| Formula | Symmetry | Functional | Bulk elastic modulus [GPa] |
|---|---|---|---|
| Hf2Zr2C3N | R-3m | PET-OMat-S (machine-learned potential) | 230 |
| B6N5Sb | P-62m | GFN1-xTB (tight binding) | 129 |